First-principles data

Within DFT (r2SCAN), the Sn 3d core level of Cu6Sn5 in C2/c (reference: white tin, in space group 141) is found to have a binding energy with respect to E_F of 485.06 eV, a core-level shift (CLS) of 0.16 eV, an initial-state term of the binding energy shift ΔE_B of 0.08 eV and a screening contribution to the core-level shift of 0.08 eV.

Within DFT (r2SCAN), the Sc 2p core level of antiperovskite Sc₃SnC (reference: scandium, in space group 194) is found to have a binding energy with respect to E_F of 398.63 eV, a core-level shift (CLS) of 0.33 eV, an initial-state term of the binding energy shift ΔE_B of 0.15 eV and a screening contribution to the core-level shift of 0.19 eV.

The Pd 3d5/2 core level of SrPdPtSi₂ in I4̄m2 was studied in hybrid DFT (HSE06), where its binding energy with respect to E_F equals 334.57 eV.

The Au 4f core level of Y₂AuSn in Amm2 (reference: gold, in space group 225) was studied in DFT (r2SCAN), where its binding energy with respect to E_F equals 84.77 eV, its core-level shift (CLS) equals 0.77 eV, its initial-state term of the binding energy shift ΔE_B equals 0.82 eV and its screening contribution to the core-level shift equals -0.05 eV.

The Al 2p core level of B2 NiAl in Pm-3m (reference: aluminium, in space group 225) was studied in DFT (r2SCAN), where its binding energy with respect to E_F equals 72.41 eV, its core-level shift (CLS) equals -0.29 eV, its initial-state term of the binding energy shift ΔE_B equals -0.73 eV and its screening contribution to the core-level shift equals 0.44 eV.

Within DFT (r2SCAN), the Ga 2p core level of LaPdGa6 in P4/mmm (reference: gallium, in space group 64) is found to have a binding energy with respect to E_F of 1116.42 eV, a core-level shift (CLS) of 0.02 eV, an initial-state term of the binding energy shift ΔE_B of 0.02 eV and a screening contribution to the core-level shift of 0.00 eV.

The B 1s core level of Cr2B3 in Cmcm (reference: ZrB2, in space group 191) was studied in DFT (r2SCAN), where its binding energy with respect to E_F equals 187.68 eV, its core-level shift (CLS) equals -0.22 eV, its initial-state term of the binding energy shift ΔE_B equals -0.01 eV and its screening contribution to the core-level shift equals -0.21 eV.

Within DFT (r2SCAN), the S 2p core level of Zr₂AsPS₂ in Imm2 (reference: 2H-TaS2, in space group 194) is found to have a binding energy with respect to E_F of 161.03 eV, a core-level shift (CLS) of 0.22 eV, an initial-state term of the binding energy shift ΔE_B of 0.04 eV and a screening contribution to the core-level shift of 0.17 eV.

Within hybrid DFT (HSE06), the Zr 3d5/2 core level of B1 ZrN is found to have a binding energy with respect to E_F of 178.88 eV.

The Sr 3d core level of SrIn₃ in P6₃/mmc (reference: strontium, in space group 225) was studied in DFT (r2SCAN), where its binding energy with respect to E_F equals 133.22 eV, its core-level shift (CLS) equals -0.98 eV, its initial-state term of the binding energy shift ΔE_B equals -1.03 eV and its screening contribution to the core-level shift equals 0.06 eV.

The Al 2p3/2 core level of B2 PdAl in Pm-3m was studied in hybrid DFT (HSE06), where its binding energy with respect to E_F equals 73.31 eV.

Within DFT (r2SCAN), the Ti 2p core level of ordered Hf₀.₂₅Ti₀.₇₅N in Pm3̄m (reference: titanium, in space group 194) is found to have a binding energy with respect to E_F of 454.78 eV, a core-level shift (CLS) of 0.98 eV, an initial-state term of the binding energy shift ΔE_B of 1.18 eV and a screening contribution to the core-level shift of -0.20 eV.